Calculated properties

According to r²SCAN, tetragonal C1 Ru1 Zr3 [P4/mmm] (spin-orbit: if heavy) has a phonon-limited resistivity at 300 K along the best direction in r2SCAN, with any correction for spin-orbit coupling of 46.89 μΩ cm, a ratio of the highest to the lowest resistivity by direction in r2SCAN, with any correction for spin-orbit coupling of 1.22, a phonon-limited resistivity at 77 K by Ziman's formula in r2SCAN, with any correction for spin-orbit coupling of 5.63 μΩ cm, a rise of the phonon-limited resistivity with temperature at 300 K in r2SCAN, with any correction for spin-orbit coupling of 0.410 % per K, a Drude lifetime of the electrons at 300 K in r2SCAN, with any correction for spin-orbit coupling of 7.4 fs and a plasma energy in r2SCAN, with any correction for spin-orbit coupling of 3.64 eV.

According to r²SCAN, monoclinic C1 S2 Sc3 [C2/m] (spin-orbit: if heavy) has a phonon-limited resistivity at 300 K along the best direction in r2SCAN, with any correction for spin-orbit coupling of 18.85 μΩ cm, a ratio of the highest to the lowest resistivity by direction in r2SCAN, with any correction for spin-orbit coupling of 1.42, a phonon-limited resistivity at 77 K by Ziman's formula in r2SCAN, with any correction for spin-orbit coupling of 1.56 μΩ cm, a rise of the phonon-limited resistivity with temperature at 300 K of 0.434 % per K, a Drude lifetime of the electrons at 300 K in r2SCAN, with any correction for spin-orbit coupling of 14.5 fs and a plasma energy in r2SCAN, with any correction for spin-orbit coupling of 4.00 eV.

At the r²SCAN level, rhombohedral scandium trialuminide (ScAl3) [R-3m] shows a phonon-limited resistivity at 300 K along the best direction in r2SCAN, with any correction for spin-orbit coupling of 16.50 μΩ cm.

At the r²SCAN level, hexagonal B4 V1 Y1 [P6/mmm] (spin-orbit: if heavy) shows a phonon-limited resistivity at 300 K along the best direction in r2SCAN, with any correction for spin-orbit coupling of 9.19 μΩ cm, a ratio of the highest to the lowest resistivity by direction in r2SCAN, with any correction for spin-orbit coupling of 2.43, a phonon-limited resistivity at 77 K by Ziman's formula in r2SCAN, with any correction for spin-orbit coupling of 0.52 μΩ cm, a rise of the phonon-limited resistivity with temperature at 300 K in r2SCAN, with any correction for spin-orbit coupling of 0.522 % per K, a Drude lifetime of the electrons at 300 K of 26.2 fs and a plasma energy in r2SCAN of 4.04 eV.

According to r²SCAN, hexagonal In1 N3 Zr4 [P63/mmc] has a phonon-limited resistivity at 300 K along the best direction in r2SCAN, with any correction for spin-orbit coupling of 60.95 μΩ cm.

At the r²SCAN level, tetragonal Ge1 O1 Sc1 [P4/nmm] shows a phonon-limited resistivity at 300 K along the best direction in r2SCAN, with any correction for spin-orbit coupling of 8.61 μΩ cm.

At the r²SCAN level, tetragonal Na4 O1 Pd2 [P4/nmm] (spin-orbit: if heavy) shows a phonon-limited resistivity at 300 K along the best direction in r2SCAN, with any correction for spin-orbit coupling of 6.21 μΩ cm, a ratio of the highest to the lowest resistivity by direction in r2SCAN, with any correction for spin-orbit coupling of 54.33, a phonon-limited resistivity at 77 K by Ziman's formula in r2SCAN, with any correction for spin-orbit coupling of 1.84 μΩ cm, a rise of the phonon-limited resistivity with temperature at 300 K in r2SCAN, with any correction for spin-orbit coupling of 0.349 % per K, a Drude lifetime of the electrons at 300 K of 24.0 fs and a plasma energy in r2SCAN of 4.69 eV.

At the r²SCAN level, cubic Cu1 S1 Se1 [P213] (spin-orbit: if heavy) shows a phonon-limited resistivity at 300 K along the best direction in r2SCAN, with any correction for spin-orbit coupling of 47.25 μΩ cm, a ratio of the highest to the lowest resistivity by direction in r2SCAN, with any correction for spin-orbit coupling of 1.00, a phonon-limited resistivity at 77 K by Ziman's formula of 8.37 μΩ cm, a rise of the phonon-limited resistivity with temperature at 300 K in r2SCAN, with any correction for spin-orbit coupling of 0.358 % per K, a Drude lifetime of the electrons at 300 K in r2SCAN, with any correction for spin-orbit coupling of 6.6 fs and a plasma energy in r2SCAN, with any correction for spin-orbit coupling of 3.96 eV.

According to r²SCAN, cubic Ga1 O1 Sc3 [Pm-3m] (spin-orbit: if heavy) has a phonon-limited resistivity at 300 K along the best direction in r2SCAN, with any correction for spin-orbit coupling of 32.49 μΩ cm, a ratio of the highest to the lowest resistivity by direction in r2SCAN, with any correction for spin-orbit coupling of 1.00, a phonon-limited resistivity at 77 K by Ziman's formula of 3.46 μΩ cm, a rise of the phonon-limited resistivity with temperature at 300 K in r2SCAN, with any correction for spin-orbit coupling of 0.396 % per K, a Drude lifetime of the electrons at 300 K in r2SCAN, with any correction for spin-orbit coupling of 11.3 fs and a plasma energy in r2SCAN, with any correction for spin-orbit coupling of 3.64 eV.

At the r²SCAN level, monoclinic Ba5 O6 Y1 [C2/m] shows a phonon-limited resistivity at 300 K along the best direction in r2SCAN, with any correction for spin-orbit coupling of 39.55 μΩ cm.

At the r²SCAN level, tetragonal Al5 Sc2 Si1 [P4/mmm] (spin-orbit: if heavy) shows a phonon-limited resistivity at 300 K along the best direction in r2SCAN, with any correction for spin-orbit coupling of 12.73 μΩ cm, a ratio of the highest to the lowest resistivity by direction in r2SCAN, with any correction for spin-orbit coupling of 1.05, a phonon-limited resistivity at 77 K by Ziman's formula in r2SCAN, with any correction for spin-orbit coupling of 1.23 μΩ cm, a rise of the phonon-limited resistivity with temperature at 300 K in r2SCAN, with any correction for spin-orbit coupling of 0.395 % per K, a Drude lifetime of the electrons at 300 K in r2SCAN, with any correction for spin-orbit coupling of 10.6 fs and a plasma energy in r2SCAN, with any correction for spin-orbit coupling of 5.97 eV.

At the r²SCAN level, orthorhombic Al2 Ni1 Y1 [Cmcm] (spin-orbit: if heavy) shows a phonon-limited resistivity at 300 K along the best direction in r2SCAN, with any correction for spin-orbit coupling of 12.34 μΩ cm, a ratio of the highest to the lowest resistivity by direction in r2SCAN, with any correction for spin-orbit coupling of 2.28, a phonon-limited resistivity at 77 K by Ziman's formula in r2SCAN, with any correction for spin-orbit coupling of 2.52 μΩ cm, a rise of the phonon-limited resistivity with temperature at 300 K in r2SCAN, with any correction for spin-orbit coupling of 0.378 % per K, a Drude lifetime of the electrons at 300 K in r2SCAN, with any correction for spin-orbit coupling of 16.3 fs and a plasma energy in r2SCAN, with any correction for spin-orbit coupling of 3.94 eV.